First-principles data

DFT-r2SCAN predicts that a V_{Mn} (q = 0) center in tetragonal Pt₂MnTa [P4/mmm] has a net moment change per monovacancy (ΔM_vac) of 4.75 μB.